r2SCAN + SOC gives orthorhombic BiMgTaO$_{5}$ (space group #61) a hole-band spin splitting of 0.00 meV, a valence-band spin-splitting coefficient α of 0.00 eV Å, a spin splitting Δ$_{CB}$ of 0.00 meV and a SOC-induced spin-splitting parameter α (conduction band) of 0.00 eV Å.
r2SCAN + SOC gives orthorhombic MgTi$_{2}$O$_{5}$ (space group #36) a hole-band spin splitting of 0.00 meV and a spin splitting Δ$_{CB}$ of 0.00 meV.
r2SCAN + SOC predicts that monoclinic MgSn(AsO$_{4}$)$_{2}$ (space group #12) has a hole-band spin splitting of 0.00 meV, a valence-band spin-splitting coefficient α of 0.00 eV Å, a spin splitting Δ$_{CB}$ of 0.00 meV and a SOC-induced spin-splitting parameter α (conduction band) of 0.00 eV Å.
r2SCAN + SOC gives rhombohedral Sr$_{6}$Bi$_{2}$Al$_{12}$O$_{27}$ (space group #146) a hole-band spin splitting of 0.00 meV, a spin splitting Δ$_{CB}$ of 41 meV and a SOC-induced spin-splitting parameter α (conduction band) of 0.19 eV Å.
r2SCAN + SOC gives Cs2BaPa2O7 (space group I4/mmm) a hole-band spin splitting of 0.00 meV, a valence-band spin-splitting coefficient α of 0.00 eV Å, a spin splitting Δ$_{CB}$ of 0.00 meV and a SOC-induced spin-splitting parameter α (conduction band) of 0.00 eV Å.
r2SCAN + SOC predicts that monoclinic Tl$_{2}$Ag$_{2}$HfTe$_{4}$ (space group #12) has a hole-band spin splitting of 0.00 meV, a valence-band spin-splitting coefficient α of 0.00 eV Å, a spin splitting Δ$_{CB}$ of 0.00 meV and a SOC-induced spin-splitting parameter α (conduction band) of 0.00 eV Å.
r2SCAN + SOC gives tetragonal SbCl$_{3}$F$_{2}$ (space group #82) a hole-band spin splitting of 0.00 meV and a spin splitting Δ$_{CB}$ of 0.00 meV.
r2SCAN + SOC predicts that CsMgPO4·6H2O (space group F-43m) has a hole-band spin splitting of 0.00 meV and a spin splitting Δ$_{CB}$ of 0.00 meV.
r2SCAN + SOC gives rhombohedral Cs$_{2}$PbV$_{2}$O$_{7}$ (space group #166) a hole-band spin splitting of 0.00 meV, a valence-band spin-splitting coefficient α of 0.00 eV Å, a spin splitting Δ$_{CB}$ of 0.00 meV and a SOC-induced spin-splitting parameter α (conduction band) of 0.00 eV Å.
r2SCAN + SOC gives monoclinic CaSi$_{7}$N$_{10}$ (space group #7) a hole-band spin splitting of 0.00 meV and a spin splitting Δ$_{CB}$ of 0.00 meV.
r2SCAN + SOC predicts that monoclinic GaS (space group #12) has a hole-band spin splitting of 0.00 meV, a valence-band spin-splitting coefficient α of 0.00 eV Å, a spin splitting Δ$_{CB}$ of 0.00 meV and a SOC-induced spin-splitting parameter α (conduction band) of 0.00 eV Å.
r2SCAN + SOC predicts that tetragonal Cs$_{2}$Hg$_{6}$S$_{7}$ (space group #102) has a hole-band spin splitting of 4 meV and a spin splitting Δ$_{CB}$ of 0.00 meV.